Task: estimate the PBEsol result for wurtzite GaN with Li on 12.5% of the cation sites and Ti on 25% of the cation sites (stress-free, one quasi-random Ga30Ti12Li6N48 cell) (remark: not checked against measurements).
Answer: lattice constant a 3.233 Å and lattice constant c 5.094 Å

Task: estimate the TASK on r2SCAN geometries result for InGaZnO4 (R3m) with Ge on 25% of the Ga sites (3.1×10²¹ cm⁻³) (crystal with Ga and Zn in separate layers, periodic array of neutral dopants, at the undoped r2SCAN lattice, no spin-orbit coupling) (remark: not checked against measurements; the Fermi level is uncertain).
Answer: Fermi level above the conduction band edge 1.882 eV

Task: estimate the r2SCAN+rVV10 result for the reaction O-H* + RuCp2 → O-Ru(C5H5)* + CpH (RuCp2 = bis(cyclopentadienyl)ruthenium) on amorphous Al2O3 with 7.2 OH per nm² (1.11 nm² cell) (remark: not checked against measurements; one patch of a glass that a learned potential made; the slab has a lower form).
Answer: reaction energy (from the separated reactants to the adsorbed products) 0.58 eV, reaction energy (from the separated reactants to the separated products) 1.57 eV and desorption energy of the gaseous product 0.99 eV

Task: estimate the r2SCAN+rVV10//rev-vdW-DF2 result for the reaction Ru(CF3C(O)CC(CF3)O)(hfac)* → Ru(hfac)* + CF3C(O)CC(CF3)O* on Ru(0001) (hfac: hexafluoroacetylacetonate) (remark: the same calculation in rev-vdW-DF2 missed its lab check; the barrier may be too low, as DFT didn't follow the whole path; DFT didn't follow the whole path).
Answer: activation barrier from the adsorbed reactant 1.09 eV

Task: estimate the r2SCAN result for interstitial Ta in Al3Ta in I4/mmm (D022 structure) (remark: not checked against measurements; its lowest form is Ta on Al's site plus Al interstitial).
Answer: migration volume (along c) 6.8 Å³, Vineyard attempt frequency (along c) 58 THz and magnitude of the saddle's imaginary frequency (along c) 4.4 THz

Q: What does PBEsol give for tetragonal HfO2:La,Nb (P42/nmc, 3.12% La and 3.12% Nb relative to all cations) (stress-free, one quasi-random Hf30LaNbO64 cell) (remark: the same calculation in r2SCAN+rVV10 missed its lab check; the tetragonal cell is distorted, and is tetragonal only on average)?
A: The energy relative to the polar Pca21 phase is 55.1 meV per formula unit.

Task: estimate the r2SCAN result for the Σ77 (8-23)[11-2] symmetric tilt grain boundary in fcc Rh (remark: a lower structure may exist).
Answer: shortest Rh-Rh distance 2.33 Å

Q: What does r2SCAN ΔSCF on r2SCAN+rVV10 geometries give for a C atom (bonded to 3 H and C) of intact adsorbed EtCOOH on clean (100) surface of silicon with p(2×2) ordering of buckled dimers (coverage 0.85 per nm²)?
A: The core-level C 1s binding energy (from the vacuum level of the adsorbate-free surface, calibrated to one measured line) is 289.62 eV.

Task: estimate the PBEsol result for magnesium at the hafnium position in baddeleyite-type hafnium oxide (charge -2).
Answer: on-site force constant of Mg (softest direction) 6.4 eV/Å², on-site force constant of Mg (intermediate direction) 7.9 eV/Å² and on-site force constant of Mg (stiffest direction) 9.1 eV/Å²

Q: What does r2SCAN give for a free-standing 1.04 nm thick (100) film of cubic RuAl (ruthenium aluminide) in Pm-3m (7 atomic layers, both faces Al-terminated, with 5.6 N atoms/nm² adsorbed in an ordered layer on the top face)?
A: The density of states at the Fermi level (per atom of the conductor) is 0.248 states/(eV atom).

Q: What does HSE06 ΔSCF on r2SCAN+rVV10 geometries give for a C atom (in a molecule with no bond to the surface; bonded to H, 2 C and Hf; one of 5 alike) of intact adsorbed HfCp(NMe2)3 on amorphous SiO2 with 4.1 OH per nm² (coverage 0.69 per nm²) (remark: its lab check passed, but had no case like this; one small patch, and a learned potential made the glass; the surface is metastable, as it has a lower form; at best metastable, as a reacted form is lower)?
A: The core-level C 1s binding energy (from the vacuum level of the adsorbate-free surface, calibrated to one measured line) is 290.69 eV.

Q: What does HSE06 on r2SCAN geometries give for an O atom (bonded to 1 In, 2 Ga and 1 Zn; 3.90 Å from the defect) at interstitial H (charge +1; as a hydroxyl; nearest metals Zn at 2.5 Å, In at 2.6 Å, Zn at 2.6 Å, In at 2.8 Å and In at 3.0 Å) in a-InGaZnO4 at a low density of 4.75 g/cm³ (remark: such values missed their lab check; a learned potential made the glass)?
A: The quadrupole coupling C_Q of ¹⁷O is -3.54 MHz.